According to PBE0-D3(BJ)//ωB97X-D3(BJ), the gas-phase dissociative electron attachment e⁻ + AlHBr → AlBr + H⁻ (remark: not checked against measurements) has a thermochemical threshold Eth(0 K) of 0.97 eV. At the RPBE ΔSCF on r2SCAN+rVV10 geometries level, an I atom (in ISi; bonded to Si) of reacted SiI4 (split into ISi (on Cu) and 3 × I (on Cu)) on adsorbate-free Cu (111) facet (adsorbate coverage of 1.14 per nm²) (remark: not checked against measurements; other products may be lower; a charge-transfer final state, so the main line may lie higher) shows an I 3d5/2 binding energy plus the adsorbate-free surface's work function minus the 3d5/2 binding energy of I bonded to Si in gaseous SiI4 of -2.17 eV. According to PBEsol, Al/Ta co-substituted rutile TiO2 (1 Al and 1 Ta per 8 f.u., each replacing one Ti) (lowest-energy arrangement considered, -2% biaxial epitaxial strain, (001) film, space group Cm, No. 8, ideal rutile axes ordered a ≤ b) (remark: not checked against measurements) has a cell parameter a of 4.500 Å, a unit-cell dimension b of 4.500 Å, a lattice constant c of 2.989 Å, a Vf.u. of 30.27 Å3 and a largest absolute difference between a cell angle and 90° of 0.2 deg. At the HSE06 ΔSCF level, an O atom (bonded to 3 Hf at 2.06 to 2.15 Å; 3.7 Å from the defect's centre; 2.6 Å into the amorphous HfO2 from the interface) at an O vacancy (charge 0; 4.2 Å into the amorphous HfO2 from the interface) in a stack of HfO2/Si(001) (remark: atoms' shifts narrowly missed their lab check; one small model of the interface) shows a core-level shift (CLS) of O 1s from its mean binding energy inside the pristine (defect-free) amorphous HfO2 of -0.34 eV. At the ωB97X-D3(BJ) level, gaseous IrO2(OH)⁺ (doublet, cation of: hydroxodioxoiridium) shows a Hirshfeld charge of the iridium atom of 0.95 e, a charge from Hirshfeld population analysis on each terminal O bound to the central Ir of -0.03 e, a Hirshfeld (stockholder) charge of coordinated OH of 0.11 e, a Hirshfeld atomic spin population of iridium of 0.45, a spin population (Hirshfeld) of each terminal oxygen attached to the central iridium of 0.19 and a Hirshfeld fragment spin population ρ_spin of the hydroxo ligand of 0.18. At the rev-vdW-DF2 level, a single P adatom on clean InP(110) (remark: the same calculation in r2SCAN+rVV10 missed its lab check on barriers) shows a surface migration energy by the hopping mechanism, easiest direction of 0.524 eV and an Ea for hopping along the second-fastest diffusion direction of 0.867 eV. At the r2SCAN+rVV10 level, the removal of one surface atom as SiBr4(g) on Si(111):H, one H on each top Si atom, after substituting Br for 7.8 H per nm² (A = 1.15 nm² per surface cell) (remark: not checked against measurements; an upper bound) shows an energy cost of removal at the easiest site found, with any ligands abstracted from the surface of 6.63 eV. At the LAK on r2SCAN geometries level, an O atom (bonded to 1 In, 1 Ga and 1 Zn; 2.71 Å from the defect) at an O vacancy holding two H (charge 0; as two H on metals; the missing O was bonded to 3 In and 1 Zn; nearest metals In at 2.0 Å, In at 2.2 Å, In at 2.3 Å, Zn at 3.1 Å and Ga at 3.6 Å) in amorphous 2:1:1 indium-gallium-zinc oxide (remark: such values missed their lab check; a learned potential made the glass) shows a nuclear quadrupole coupling constant C_Q of ¹⁷O of 5.24 MHz.